Crystal, Symmetry, System, Theory, Result
HfNbTi2Si4, Pmmm, at 6 GPa, DFT (PBE), "near-Fermi-level density of states (DOS, window half-width ≈ 0.2 eV) 0.546 states/eV per atom"
rhombohedral AlGaNAs, "R3m, rhombohedral", -, DFT (PBE), "near-Fermi-level density of states (DOS, window half-width ≈ 0.2 eV) 0.332 states/eV per atom"
trigonal In2Ni, "P-3m1, trigonal", -, DFT (PBE), "near-Fermi-level density of states (DOS, window half-width ≈ 0.2 eV) 0.637 states/eV per atom; mean carrier speed at the Fermi energy 5.899 10⁵ m/s"
α-hafnium, -, -1.5% biaxial strain in the (10-10) plane, r2SCAN meta-GGA, "near-Fermi-level density of states (DOS, window half-width ≈ 0.2 eV) 0.654 states/eV per atom; mean carrier speed at the Fermi energy 4.719 10⁵ m/s; ΔE vs. the undeformed cell 6.880 meV per atom; average in-plane stress (tensile positive) -3.475 GPa"
trigonal Bi2Pt2Te5, "P-3m1, trigonal", -, DFT (PBEsol), "near-Fermi-level density of states (DOS, window half-width ≈ 0.2 eV) 0.518 states/eV per atom"
tetragonal InCuSi, "I4mm, tetragonal", -, rev-vdW-DF2, "near-Fermi-level density of states (DOS, window half-width ≈ 0.2 eV) 0.414 states/eV per atom; mean carrier speed at the Fermi energy 10.21 10⁵ m/s"
trigonal Pb3Sn2Si3, "P3m1, trigonal", -, r2SCAN meta-GGA, "near-Fermi-level density of states (DOS, window half-width ≈ 0.2 eV) 0.427 states/eV per atom"
collapsed tetragonal Ca122, -, -2.4% biaxial strain in the (110) plane, WC, "near-Fermi-level density of states (DOS, window half-width ≈ 0.2 eV) 0.488 states/eV per atom"